Computed values

We ran BLYP on GeCSi6 (No. 35) (remark: doubtful: it includes the strain energy of another functional's geometry) and found that its E_mix (ref. GeSi3 and CSi3, both Cmme) is -74.75 meV atom⁻¹.